Compound & Symmetry & Method & Result \\
\hline
Li2CuW2O8 & #2 & r²SCAN & hole mass (at 9° from [1−11]) 1.8 m_e; hole mass (at 9° from [1−1−1]) 6.7 m_e; hole mass (at 5° from [110]) 18 m_e \\
Ti3PtN & #221 & r²SCAN & field gradient Vzz (Ti) -7.76 ×10²¹ V/m²; field gradient's asymmetry (Ti) 0.00; quadrupole coupling size (Ti) 46.3 MHz; highest NQR line (Ti) 9.93 MHz; field gradient Vzz (Pt) 0.00 ×10²¹ V/m²; field gradient Vzz (N) 0.00 ×10²¹ V/m² \\